tetragonal Al2Cu2PtIrZr2 (P-4m2) was studied in PBEsol, where its electronic DOS in a window of about ±0.2 eV centered on the Fermi energy equals 0.564 states/eV per atom.